Compound  Space group  System  Theory  Remark  Result
TaZrMo2P4  Amm2, #38  -  r2SCAN+SOC  -  density of states within about 0.2 eV of the Fermi level 0.304 states/eV per atom
LaNiCuGa  R3m, #160  -  r²SCAN  -  density of states within about 0.2 eV of the Fermi level 0.672 states/eV per atom; mean Fermi velocity 4.011 10⁵ m/s; Drude plasma energy (mean over directions) 4.536 eV; Drude plasma energy (in the basal plane) 5.160 eV; Drude plasma energy (along c) 2.912 eV; resistivity times mean free path, ρλ (mean over directions) 13.11 10⁻¹⁶ Ω m²
alpha-hafnium  -  (10-10)-plane biaxial strain: +0.5%  r²SCAN  -  density of states within about 0.2 eV of the Fermi level 0.674 states/eV per atom; mean Fermi velocity 4.555 10⁵ m/s; Drude plasma energy (mean over directions) 4.248 eV; resistivity times mean free path, ρλ (mean over directions) 14.19 10⁻¹⁶ Ω m²; energy relative to the unstrained cell 0.788 meV/atom; mean in-plane stress, positive in tension 1.013 GPa
FeS  P4/nmm  +2% uniaxial strain along [100], other dimensions held  r²SCAN  -  density of states within about 0.2 eV of the Fermi level 0.444 states/eV per atom; mean Fermi velocity 3.545 10⁵ m/s
MgGa2  P6/mmm, #191  -  r2SCAN-L  -  density of states within about 0.2 eV of the Fermi level 0.340 states/eV per atom
Pt3SSe2Te3  P3m1, #156  -  HSE06  doubtful  density of states within about 0.2 eV of the Fermi level 0.230 states/eV per atom
Sc4Au3In  R-3m, #166  (10-10)-plane biaxial strain: +2%  PBEsol  -  density of states within about 0.2 eV of the Fermi level 0.833 states/eV per atom; energy relative to the unstrained cell 7.469 meV/atom; mean in-plane stress, positive in tension 2.888 GPa
YAlGe  P-6m2, #187  -  HSE06  -  density of states within about 0.2 eV of the Fermi level 0.161 states/eV per atom; mean Fermi velocity 5.379 10⁵ m/s
CaHfNbIr2  I-4m2, #119  at the lattice parameters of CaTiNbIr2  PBEsol  -  density of states within about 0.2 eV of the Fermi level 0.525 states/eV per atom; Drude plasma energy (mean over directions) 3.467 eV; Drude plasma energy (in the basal plane) 3.436 eV; Drude plasma energy (along c) 3.529 eV; resistivity times mean free path, ρλ (mean over directions) 17.41 10⁻¹⁶ Ω m²; resistivity times mean free path, ρλ (in the basal plane) 18.19 10⁻¹⁶ Ω m²
Mn2Co3Tl  Cmmm, #65  -  rev-vdW-DF2  -  density of states within about 0.2 eV of the Fermi level 1.009 states/eV per atom; spin polarisation near the Fermi level 7.22 %; largest spin moment on one atom 3.074 μB
MoRe8  I4/mmm, #139  -  r²SCAN  -  density of states within about 0.2 eV of the Fermi level 0.941 states/eV per atom
ordered In0.2Ga0.8Bi  I-4m2, #119  at the lattice parameters of InGa4Sb5  HSE06  -  density of states within about 0.2 eV of the Fermi level 0.016 states/eV per atom
MoAg2Cu  I4/mmm, #139  at the lattice parameters of MoRh2Cu  r2SCAN-L  -  density of states within about 0.2 eV of the Fermi level 0.924 states/eV per atom; mean Fermi velocity 2.351 10⁵ m/s
HfAgIn  P6_3/mmc, #194  at the lattice parameters of HfPdIn  HISS  -  density of states within about 0.2 eV of the Fermi level 0.423 states/eV per atom
W2PtNi  Pmm2, #25  -  MS-B86bl  -  density of states within about 0.2 eV of the Fermi level 0.677 states/eV per atom; mean Fermi velocity 3.712 10⁵ m/s
BaCu  Cmcm, #63  at the lattice parameters of BaZn  N12  -  density of states within about 0.2 eV of the Fermi level 0.875 states/eV per atom; mean Fermi velocity 3.675 10⁵ m/s
CdMoN2  P6_3mc, #186  -  MS1  -  density of states within about 0.2 eV of the Fermi level 0.139 states/eV per atom
TaPt2Ag  P4/mmm, #123  at the lattice parameters of HfPt2Ag  r2SCAN+SOC  -  density of states within about 0.2 eV of the Fermi level 0.622 states/eV per atom; mean Fermi velocity 4.116 10⁵ m/s
Y2AgGa  Amm2, #38  -  PBEsol  -  density of states within about 0.2 eV of the Fermi level 0.867 states/eV per atom; mean Fermi velocity 2.769 10⁵ m/s; shear modulus (Hill average) 23.66 GPa; Young's modulus (Hill average) 63.69 GPa; Drude plasma energy (mean over directions) 3.010 eV; resistivity times mean free path, ρλ (mean over directions) 17.17 10⁻¹⁶ Ω m²
BaRh3B2  P6/mmm  -  mBEEF  -  density of states within about 0.2 eV of the Fermi level 0.284 states/eV per atom
LiZrSe2  P-3m1  -  PBEsol  -  density of states within about 0.2 eV of the Fermi level 0.390 states/eV per atom; mean Fermi velocity 5.372 10⁵ m/s
PtAg3  Pm-3m, #221  external pressure of 4 GPa  SCAN  doubtful  density of states within about 0.2 eV of the Fermi level 0.265 states/eV per atom
PtZnAg2  P4mm, #99  -  PBEsol+SOC  -  density of states within about 0.2 eV of the Fermi level 0.268 states/eV per atom; mean Fermi velocity 9.850 10⁵ m/s
ordered NbW0.5Mo0.5  F-43m, #216  -  SCAN  -  density of states within about 0.2 eV of the Fermi level 0.600 states/eV per atom; mean Fermi velocity 8.001 10⁵ m/s
Ti5Ta  P-62m, #189  -  HSE06  doubtful: differences from other cells or methods may come from unequal k-meshes, smearings or other settings  density of states within about 0.2 eV of the Fermi level 0.961 states/eV per atom
W3VCN  Imm2, #44  +3% biaxial strain parallel to (010), zero out-of-plane strain  r2SCAN-L  -  density of states within about 0.2 eV of the Fermi level 0.436 states/eV per atom
W2GeC  P6_3/mmc, #194  at the lattice parameters of Nb2GeC  r²SCAN  -  density of states within about 0.2 eV of the Fermi level 0.521 states/eV per atom
LaPt2Ge2  I4/mmm  on the lattice of LaNi2Ge2  r²SCAN  -  density of states within about 0.2 eV of the Fermi level 0.592 states/eV per atom; Drude plasma energy (mean over directions) 5.121 eV; Drude plasma energy (in the basal plane) 4.534 eV; Drude plasma energy (along c) 6.128 eV; resistivity times mean free path, ρλ (mean over directions) 11.15 10⁻¹⁶ Ω m²; resistivity times mean free path, ρλ (in the basal plane) 12.71 10⁻¹⁶ Ω m²
TaWS2Se2  P3m1, #156  (0001)-plane biaxial strain: +1%  LAK  -  density of states within about 0.2 eV of the Fermi level 0.411 states/eV per atom
BaMn2PAs  I4mm  -  HSE06  doubtful: it relaxed to a cell whose proportions differ from the given one's by over 8%  density of states within about 0.2 eV of the Fermi level 0.115 states/eV per atom; spin polarisation near the Fermi level -14.03 %; shear modulus (Hill average) 23.57 GPa; Young's modulus (Hill average) 60.33 GPa; elastic constant C11 112.4 GPa; elastic constant C12 17.64 GPa
Zr3Ag  Pm-3n, #223  -  LDA  -  density of states within about 0.2 eV of the Fermi level 1.333 states/eV per atom
TlInS  Cmcm  -0.8% biaxial strain in the (001) plane  r2SCAN+SOC  -  density of states within about 0.2 eV of the Fermi level 0.166 states/eV per atom